With HSE06+D3(BJ), we obtain for a nanosheet of tetragonal HfTe (P4/nmm, no. 129) (3L) a density of states within about 0.2 eV of the Fermi energy of 0.558 states/eV per atom. With vdW-DF2, we obtain for a tetragonal TiTaNbRu₃(110) slab (P4mm, no. 99) (4.3 Å thick layer) (remark: doubtful: it includes the strain energy of another functional's geometry) a surface energy of 1.83 J m⁻². With r²SCAN, we obtain for an orthorhombic Ca₃Mg₂In₃(010) slab (Immm, no. 71) (4.9 Å thick layer) a workfunction of 2.56 eV. With r²SCAN, we obtain for a neutral v_Ga center in tetragonal ordered In₀.₅Ga₀.₂₅Al₀.₂₅As (P-4m2, no. 115) (32-atom supercell, referenced to the pure elements) a formation enthalpy of 3.69 eV. Calculations on a Pt_Pd center in cubic V₆PdSb (Pm-3, no. 200) (sublattice concentration 1/4) with GGA-PBEsol (remark: doubtful) yield a total spin moment ms of the cell of 1.754 Bohr magnetons. Calculations on tetragonal ZrMoAl₆ (P4/mmm, no. 123) with PBEsol+U yield a density of states within about 0.4 eV of the Fermi energy of 0.252 states/eV per atom. Calculations on the (11-20) surface of CaPdCuZn (R3m) (6.4 Å film) with r²SCAN (remark: doubtful) yield a density of states within about 0.2 eV of the Fermi energy of 0.356 states/eV per atom. With DFT-LDA, we obtain for MgZn2Se3 (P3m1) a calculated bandgap of 1.30 eV. Calculations on a (001) film of Ba3Pd3Cu (about 15 Å thick (on the ordered crystal's own axes), with Pt for the outermost Pd) with HSEsol+SOC yield a calculated bandgap of 0.00 eV. With r²SCAN, we obtain for a neutral P_In center (site 1 of 4) in rhombohedral ordered In₀.₅Ga₀.₅P (R3m, no. 160) (cell size N_atoms = 48) a total spin moment ms of the cell of 0.000 Bohr magnetons and a maximum atom-resolved spin moment of 0.000 Bohr magnetons. With HSE, we obtain for an As_Al center (site 2 of 3) in hexagonal WAl₅ (P6₃22, no. 182) (sublattice concentration 1/40) a density of states within about 0.4 eV of the Fermi energy of 0.186 states/eV per atom. Calculations on orthorhombic Zr₄Pd₂Bi₃Sb₃ (Fmm2, no. 42) with r²SCAN yield a density of 9.252 g cm⁻³, a ⟨dNN⟩ of 2.949 Å, a lattice constant a of 8.013 Å, a b lattice parameter of 8.093 Å, a lattice parameter c of 17.38 Å and an average bond length from Sb to its 5 closest atoms of 3.027 Å. With SevenNet-l3i5 (machine-learned potential), we obtain for tetragonal KNaNbOF₅ (P4/nmm, no. 129) an E_f of -2.99 eV/atom. With r²SCAN, we obtain for a Si_P center (next to 3 Al and 1 In) in triclinic ordered In₀.₂₅Al₀.₇₅P₀.₅As₀.₅ (P1, no. 1) (sublattice concentration 1/12) a lattice constant a of 4.013 Å, a b lattice parameter of 6.978 Å, a lattice parameter c of 6.970 Å, a mean distance between the dopant and its 4 nearest neighbours of 2.463 Å and an atomic volume change ΔΩ/Ω0 of 0.438 %. Calculations on a neutral Cuᵢ center in rhombohedral CsBeBr₃ (R3m, no. 160) (cell size N_atoms = 35) with HSE yield a calculated largest energy gap near the Fermi level of 2.667 eV, a calculated energy separation between the highest filled and lowest empty states of 1.464 eV, a total spin moment ms of the cell of 1 Bohr magnetons and a maximum atom-resolved spin moment of 0.172 Bohr magnetons. Calculations on LiScI4 (C2/m) with MS2 (remark: doubtful) yield a mh* (harmonic average over directions) of 0.987 mₑ. With GAM, we obtain for tetragonal CoPt₂ (I4/mmm, no. 139) a net magnetic moment μ of 0.94 Bohr magnetons per atom. With GGA-PBEsol, we obtain for a (010)-oriented film of LiFePb₂O₆ (with a thickness of about 8 Å, orientation given in the ordered crystal's own axes) (remark: not the ground state) a workfunction of 5.02 eV. Calculations on ScZr2In3 (Cmmm) with rev-vdW-DF2 yield a density of states within about 0.4 eV of the Fermi energy of 0.826 states/eV per atom. With HSEsol, we obtain for orthorhombic Hf₃InP (Cmcm, no. 63) a density of states within about 0.4 eV of the Fermi energy of 0.486 states/eV per atom. Calculations on hexagonal MgRuAs (P-62m, no. 189) with HSE (remark: doubtful: it includes the strain energy of another functional's geometry) yield an E_f of -0.52 eV/atom. Calculations on trigonal PbMn₂O₆ (P-31m, no. 162) with GGA-PBEsol (remark: not the ground state) yield an aggregate shear-wave velocity VS of 3.144 km/s and a Debye temperature from elastic constants of 468.5 K. With r²SCAN+SOC, we obtain for TaV2W2Si10 (I4/mmm) a density of states within about 0.4 eV of the Fermi energy of 0.266 states/eV per atom. With OFR2, we obtain for Rb2MgZnAu2Te4 (C222) an effective mass of electrons of 0.27 mₑ.